First-principles data

With r2SCAN, we obtain for Ag2 Al3 Hf1 Ir1 Zr2 (Amm2, #38) a position of the reflectivity dip of 400 nm and a reflectance at the dip of 40 %.